First-principles data

Within r2SCAN+rVV10, the band of the Si-O stretch of OH bonded to Si (mixed with the motion of the slab's own bonds; one mode per cell) at the reacting site before the step O-HfCl3* + MeOH → O-HfCl2(OMe)* + HCl (earlier: HfCl4 binds at O-H and loses Cl as HCl) on α-cristobalite SiO2(101) surface with 4.9 single silanol groups per nm² (1.6 nm² per periodic cell) (remark: such values missed their lab check in r2SCAN+rVV10) is found to have a wave number (harmonic) of 967 1/cm and a vibrational wavenumber in the harmonic approximation with hydrogen exchanged for deuterium of 944 1/cm.